an extra B atom in amorphous TaN, mean over cells, at the highest saddle of the easiest endless path
functional: r²SCAN
remark: a learned potential made the glass
distance from B to the nearest host atom: 1.81 Å
coordination number of B: 6